DFT results

When ZnCuO2 (No. 123) is calculated with RPA@r2SCAN, the energy of mixing from ZnO and CuO in the Fm-3m structure is 13.71 meV/atom.